r2SCAN+rVV10 gives the reaction O-Mn(iPr-amd)* + H2O + H2O → O-Mn(OH)* + HiPr-amd + H2O (co-reactant's ligand exchange; following O-H* + Mn(iPr-amd)2 → O-Mn(iPr-amd)* + HiPr-amd; the grafted Mn is bonded to one O and one OH of the surface; iPr-amd = N,N'-diisopropylacetamidinato) on α-cristobalite SiO2(101) with 4.9 single silanols per nm² (1.63 nm² cell) a zero-point vibrational energy (ZPVE) correction to the barrier height, measured from the adsorbed state of -0.16 eV, a ΔZPE of the transition state relative to the separated reactants of 0.04 eV, a zero-point correction to the co-adsorption energy of both molecules before reaction of 0.20 eV and a ZPE contribution to the overall reaction energy, with reactants and products both at infinite separation of 0.11 eV.

r2SCAN+rVV10 gives the etch step (*Si)2(*SiF)Si• + SF4(g) → (*Si)2(*SiF)SiF + SF3(g) (the dangling bond taking F from SF4) on Si(100)-2×1 with the dangling bond of every dimer atom saturated by one F (cell area 1.18 nm²) a ZPE correction to Ea (adsorbed state → TS) of -0.03 eV, a ZPE(TS) − ZPE(separated reactants) of -0.02 eV and a change in zero-point energy upon adsorption, before reaction of 0.01 eV.